According to LAK on r2SCAN geometries, an O atom (bonded to 3 Ga; 2.76 Å from the defect) at an O vacancy holding two H (charge 0; as two H on metals; the missing O was bonded to 3 Ga; nearest metals Ga at 1.8 Å, Ga at 1.9 Å, Ga at 2.0 Å, Ga at 2.8 Å and Ga at 3.2 Å) in a-Ga2O3 (remark: such values missed their lab check; a learned potential made the glass) has a ¹⁷O QCC (C_Q) of 5.39 MHz.
At the LAK on r2SCAN geometries level, an O atom (bonded to 2 In and 1 Ga; 2.18 Å from the defect) at an O vacancy with one H 4.3 Å away (charge +1; as H on metal; the missing O was bonded to 1 In and 2 Ga; the metals nearest to the vacant site are Ga at 1.9 Å, In at 2.0 Å, Ga at 2.3 Å, In at 2.9 Å and Ga at 3.5 Å) in a-InGaO (In:Ga = 1:2) (remark: such values missed their lab check; a learned potential made the glass) shows a ¹⁷O QCC (C_Q) of 5.16 MHz.
According to r2SCAN, an O atom (bonded to 2 In and 1 Ga; 2.75 Å from the defect) at interstitial H (charge -1; as H on metal; nearest metals In at 1.7 Å, Zn at 2.2 Å, Ga at 3.0 Å, In at 3.1 Å and In at 3.5 Å) in amorphous In-Ga-Zn oxide (In:Ga:Zn = 10:1:1) (remark: such values missed their lab check; a learned potential made the glass; usually not the lowest form at this charge; includes a lasting rearrangement of the glass) has a ¹⁷O QCC (C_Q) of 4.93 MHz and an electric field gradient asymmetry parameter of 0.35.
According to HSE06 on r2SCAN geometries, an O atom (bonded to 2 Ga and 1 Zn; 2.90 Å from the defect) at an O vacancy holding one H (charge +1; as H on metal; the missing O was bonded to 2 Ga and 1 Zn; nearest metals Ga at 1.8 Å, Zn at 2.1 Å, Ga at 2.8 Å, Zn at 2.9 Å and Ga at 3.2 Å) in a-GaZnO (Ga:Zn = 1:1) (remark: such values missed their lab check; a learned potential made the glass) has a ¹⁷O QCC (C_Q) of 6.05 MHz.
According to HSE06 on r2SCAN geometries, an O atom (bonded to 3 In; 3.46 Å from the defect) at an O vacancy holding one H (charge -1; as H on metal; the missing O was bonded to 3 In; nearest metals In at 1.7 Å, In at 1.9 Å, In at 2.3 Å, Zn at 3.0 Å and In at 3.8 Å) in a-InZnO (In:Zn = 5:1) (remark: such values missed their lab check; a learned potential made the glass; it may ionize in a larger cell; metals trap two of the electrons, and in HSE06 such forms are almost never as stable as charge +1) has a ¹⁷O QCC (C_Q) of 5.54 MHz.
According to HSE06 on r2SCAN geometries, an O atom (bonded to 1 In and 2 Ga; 3.60 Å from the defect) at an O vacancy with one H 3.4 Å away (charge -1; as H on metal; the missing O was bonded to 3 In and 1 Zn; the metals nearest to the vacant site are Ga at 1.6 Å, In at 1.7 Å, In at 2.4 Å, Zn at 3.0 Å and In at 3.6 Å) in amorphous In-Ga-Zn oxide (In:Ga:Zn = 2:1:1) (remark: such values missed their lab check; a learned potential made the glass; metals trap two of the electrons, and in HSE06 such forms are almost never as stable as charge +1) has a ¹⁷O QCC (C_Q) of 6.21 MHz.
At the r2SCAN level, an O atom (bonded to 3 In; 3.20 Å from the defect) at interstitial H (charge +1; as a hydroxyl; nearest metals Ga at 2.4 Å, In at 2.6 Å, Ga at 2.6 Å, In at 2.9 Å and In at 2.9 Å) in amorphous oxide with a metal composition of In:Ga:Zn = 3:1:1 (remark: such values missed their lab check; a learned potential made the glass) shows a ¹⁷O QCC (C_Q) of 4.69 MHz and an electric field gradient asymmetry parameter of 0.41.
At the r2SCAN level, an O atom (bonded to 3 In and 1 Zn; 3.25 Å from the defect) at an O vacancy holding one H (charge +1; as H on metal; the missing O was bonded to 3 In; nearest metals In at 2.0 Å, In at 2.3 Å, In at 3.4 Å, In at 3.6 Å and In at 3.8 Å) in a-InZnO (In:Zn = 2:1) (remark: such values missed their lab check; a learned potential made the glass) shows a ¹⁷O QCC (C_Q) of 3.39 MHz and an electric field gradient asymmetry parameter of 0.70.